DFT results

- A15 Nb3Ge, Mg incorporated on the Nb sublattice (Mg_Nb), x_Mg = 4.17%: r2SCAN a 5.152 Å, average of the 14 shortest interatomic distances from the doping site 3.037 Å, atomic volume change ΔΩ/Ω0 0.240 %
- Ti2Nb3CN4 in P-6m2, neutral N vacancy (next to 3 Nb and 3 Ti), 40-atom cell, from the pure elements: PET-OMat-S (machine-learned potential) defect formation energy 3.38 eV
- Sn3CuAu2 (110) in Cmcm, slab thickness = 8.3 Å: SG4 workfunction 4.28 eV
- CsH4AlO2F4 in C2/c, neutral interstitial H (H_i), cell size N_atoms = 24: optPBE-vdW (remark: doubtful: differences from other cells or methods may come from unequal k-meshes, smearings or other settings) largest on-site spin moment 0.381 μB